Computed values

Within r2SCAN meta-GGA, Ta8Nb3 in C2/m is found to have a smallest interatomic separation of 2.824 angstrom.